According to optB86b-vdW, SbNH3Cl5 (space group P1) has a decomposition energy (negative if stable) of 138 meV atom⁻¹.
At the r²SCAN+rVV10 level, I3La2O3Th (space group C2/m) shows a cell volume per atom of 25.6 Å³ per atom.